Crystal; Case; Functional; Remark; Adsorption energy (negative if bound) [eV]
CF3COOH adsorbed on fluorinated monoclinic HfO2(-111), with 18.3 F per nm²; coverage 0.76 per nm², intact; r2SCAN+rVV10; "not checked against measurements; the surface is metastable, as it has a lower form; a bond of the surface opens"; -1.24